DFT results

DFT (r2SCAN) run on K4Bi3SbO12 (R-3) finished: G-modulus = 28 GPa, elastic modulus = 74 GPa
DFT (r2SCAN) run on NiIr2 (Immm) finished: G-modulus = 170 GPa, elastic modulus = 435 GPa
DFT (r2SCAN) run on La6Pt4Sn3 (I4/mcm) finished: G-modulus = 25 GPa, elastic modulus = 65 GPa
r2SCAN+rVV10 run on Cu2WTe4 (Pban) finished: G-modulus = 17 GPa, elastic modulus = 43 GPa